First-principles data

rev-vdW-DF2 predicts that SiI2 adsorbed on Ru/Si-terminated CsCl-type RuSi(110) (remark: some starts fell apart, so it may be short-lived) has a shortest I–Ru bond length between adsorbate and surface of 2.77 Å, a shortest Si–Ru bond length between adsorbate and surface of 2.35 Å and a max. I-Si bond length (adsorbate) of 2.91 Å.
ωB97M-V//ωB97X-D3(BJ) predicts that the gas-phase dissociative electron attachment e⁻ + Pt(MeCp)Me → PtMe⁻ + MeCp (remark: not checked against measurements; a ground state's spin is unsure) has a thermodynamic energy threshold E_thr at 0 K of 1.09 eV.
PBEsol on rescaled r2SCAN geometries gives a free-standing 1.07 nm thick (100) film of cubic copper (Cu) (Fm-3m) (6 atomic layers, with 7.8 O atoms/nm² adsorbed in an ordered layer on the top face) (remark: this method missed its lab check on elements' work functions) a mean work function φ (upper and lower surfaces) of 4.92 eV.
RPBE predicts that a pair of B20-CoSi(001) leads joined through 7.8 × 10¹⁴ atoms cm⁻² of chlorine (listed from the bottom up, close-packed rows parallel) (remark: the same calculation in r2SCAN missed its lab check; an idealized interface; a small or negative work is unsure) has a W_sep at the weakest cut of 0.04 J/m2.
r²SCAN predicts that an iridium substitutional on silicon (IrSi) in zinc-blende silicon carbide has a Q_Bader(Ir), q = +2 of 0.74 e, a Q_Bader(Ir), q = +1 of 0.65 e and a Q_Bader(Ir), q = 0 of 0.55 e.
transition-state theory with Eckart tunneling on PBE0-D3(BJ)//ωB97X-D3(BJ) predicts that the vapor-phase ligand metathesis of CrO2Cl2 with Zn(C2H5)2 giving CrO2(C2H5)Cl and Zn(C2H5)Cl (remark: not checked against measurements) has a log10(k_∞/cm³ molecule⁻¹ s⁻¹) at 100 °C of -18.3, a log10(k_∞/cm³ molecule⁻¹ s⁻¹) at 200 °C of -17.8, a log10(k_∞/cm³ molecule⁻¹ s⁻¹) at 300 °C of -17.4 and a log10(k_∞/cm³ molecule⁻¹ s⁻¹) at 400 °C of -17.1.
rev-vdW-DF2 predicts that AlH3(N(CH3)3) adsorbed on Al/Ni-terminated NiAl(110) precovered with 1.2 acac per nm² (1.64 nm² cell, acac: acetylacetonate) has a shortest Al–Ni bond length between adsorbate and surface of 2.42 Å, a shortest Al(adsorbate)–Al(surface) bond length of 2.89 Å, a shortest H–Ni bond length between adsorbate and surface of 1.56 Å, an aluminum–nitrogen bond length in the adsorbate of 2.12 Å, a carbon–nitrogen bond length in the adsorbate of 1.49 Å and a max. Al-H bond length (adsorbate) of 1.85 Å.
r2SCAN+rVV10 predicts that GeH4 adsorbed at the bare (010) face of β-Ga2O3 (coverage 0.73 per nm², intact) (remark: the surface is metastable, as it has a lower form; at best metastable, as a reacted form is lower in r2SCAN+rVV10) has a shortest bond from adsorbate H to surface Ga of 2.00 Å and a maximum adsorption-induced Ge–H bond length change of 0.031 Å.